interstitial H near the HfO2/GaAs(001) interface, the GaAs being Ga-terminated, 2.5 Å into the GaAs from interface 2, the lower cation-terminated (001) face of GaAs against HfO2, bonded to 1 As at charge +1, bonded to 1 Ga at charge -1 / r2SCAN (remark: one site in one model; a metastable level in HSE06; its depth differs with its charge; the same calculation in HSE06 missed its lab check) / 0/-1 CTL relative to the GaAs VBM: 0.56 eV